Computed values

At the HSE level, Sc$_{2}$CSe [P6$_{3}$/mmc] (keeping the Y$_{2}$CSe lattice) shows a calculated band gap of 0.50 eV.

At the GGA-PBEsol level, Al$_{6}$Si$_{5}$ [R$\bar{3}$c] (under biaxial strain of -1.6% in the (0001) plane) shows a calculated band gap of 0.33 eV.

According to LDA+SOC, TaTiMoS$_{6}$ [P3m1] has a calculated band gap of 0.00 eV.

At the PBE0-1/3 level, SnGeSi$_{4}$ [P3m1] (under 2 GPa) shows a calculated band gap of 1.69 eV.

At the optB88-vdW level, ordered GaAs$_{0.25}$Sb$_{0.75}$ [Pmm2] shows a calculated band gap of 0.00 eV. In experiments on GaAs0.25Sb0.75 (alloy, F-43m), the band gap is 0.68 eV (polycrystal, 300 K, optical).

At the GW (G₀W₀@HSE06) level, Ga2Sc2AlN5 [R3m] shows a calculated band gap of 1.95 eV.

According to HSE, Al4BP5 [I-4m2] has a calculated band gap of 1.77 eV.

According to LDA, GeSn$_{2}$SiO$_{8}$ [Cmm2] (keeping the HfSn$_{2}$SiO$_{8}$ lattice) has a calculated band gap of 0.69 eV.

According to PBEsol+D3(BJ), MgCdHg3S5 [R3m] has a calculated band gap of 0.36 eV.

According to PBEsol+SOC, Ti4IrZn [P4/mmm] has a calculated band gap of 0.00 eV.

At the LDA level, Ta2Co [I4/mcm] shows a calculated band gap of 0.00 eV. Experiment gives it a band gap of 0 eV (C16, a metal, no gap).

At the mTASK level, BaCaAuP [F$\bar{4}$3m] shows a calculated band gap of 1.41 eV.

According to r²SCAN, BaAuAs [P6$_{3}$/mmc] has a calculated band gap of 0.00 eV.

At the HSE level, MoB3 [R-3m] (+2.4% biaxial strain in the (0001) plane) shows a calculated band gap of 0.00 eV.

At the GGA-PBEsol level, Bi$_{4}$AsPSe$_{3}$S [Cm] shows a calculated band gap of 0.00 eV.

At the HSE level, LaZr$_{2}$Ir$_{2}$ [I4/mmm] (keeping the LaTa$_{2}$Ir$_{2}$ lattice) shows a calculated band gap of 0.00 eV.